Calculations on ZrTi2Co2Si3 [Cmcm] with MACE-MPA-0 (machine-learned potential) yield a B_0 of 167 GPa.

Calculations on the (11-20) surface of Nb4InC2P [P-6m2] (6.4 Å film) with r²SCAN yield an avg. NN distance r_NN of 2.277 Å, a film thickness (nucleus to nucleus) of 5.522 Å and a minimum interatomic distance of 2.060 Å.

Calculations on the neutral point defect Va_Te (site 2 of 3) in monoclinic ordered ZnS0.125Se0.5Te0.375 [Pm] (32-atom cell, μ_i = μ_i(pure element)) with MACE-MPA-0+D3(BJ) (machine-learned potential) yield a defect formation enthalpy ΔH_f of 2.93 eV.

With r²SCAN, we obtain for B substituting for Ga (site 4 of 4) in Ga4Al3N7 [Cm] (1 in 8) a lattice constant a of 13.47 Å, a b-axis lattice constant of 3.104 Å, a unit-cell edge length c of 7.580 Å, an avg. dopant–NN distance (4 neighbors) of 1.659 Å and a volume change per atom of -4.118 %.

With PET-MAD-S 1.6 (machine-learned potential), we obtain for the neutral point defect Va_Cu in tetragonal Hf2CuAs4 [P-4m2] (28-atom cell, μ_i = μ_i(pure element)) a defect formation enthalpy ΔH_f of 0.62 eV.

With HSE, we obtain for the (10-10) surface of Pb4Cd2Se5Te [P-3m1] (11.0 Å film) an ionization energy of 5.48 eV.

With SevenNet-0+D3(BJ) (machine-learned potential), we obtain for Zr substituting for Bi (site 1 of 2) in Bi2InSb3Te9 [P3m1] (1 in 6) an energy of substitution of -1.39 eV.

With r²SCAN, we obtain for a neutral B interstitial in HfTa5C5 [C2/m] (33-atom cell, from the pure elements) a defect formation enthalpy ΔH_f of -1.28 eV.

Calculations on trigonal MgZn5Se4Te2 [P31m] with HSE yield a volume per atom of 25.6 Å^3/atom.

Calculations on the point defect Ba_Cs in hexagonal CsH [P-6m2] (site fraction 1/18) with HSE (remark: doubtful: the k-mesh, or the interpolation on it, may be too coarse) yield a calculated largest energy gap near the Fermi level of 3.202 eV, a cell spin magnetic moment of 1 μB and a largest atomic spin magnetic moment of 0.016 μB. Measurements on CsH (Fm-3m) find a band gap of 4.4 eV (at zero pressure).

Calculations on the point defect Cd_Li in rhombohedral Li2BaMg2Si2 [R-3m] (site fraction 1/14) with r²SCAN yield a lattice constant a of 4.566 Å, a unit-cell edge length c of 26.27 Å, an avg. dopant–NN distance (6 neighbors) of 2.806 Å and a volume change per atom of 0.265 %.

Calculations on the point defect Ag_Ge in thortveitite-type In2Ge2O7 [C2/m] (site fraction 1/6) with OFR2 yield a cell spin magnetic moment of 1 μB and a largest atomic spin magnetic moment of 0.431 μB.

Calculations on a freestanding sheet of trigonal AgGaP2Se6 [P-31c] (2L) with rev-vdW-DF2 yield a conduction band minimum below the vacuum level of 4.90 eV.

Calculations on the (010) facet of monoclinic Ti3V2C5 [C2/m] (slab thickness = 4.2 Å) with r²SCAN yield a mean density of states in a window of roughly ±0.2 eV centred on E_F of 0.447 states/eV per atom.

With DD-r2SCANH, we obtain for tetragonal Ba5Au2O8 [I4/mmm] a calculated largest energy gap near the Fermi level of 3.321 eV and a calculated E_LUMO − E_HOMO of 3.321 eV.

With LDA, we obtain for the (0001) surface of In2Se [P63/mmc] (22.5 Å film) a mean density of states in a window of roughly ±0.2 eV centred on E_F of 0.264 states/eV per atom.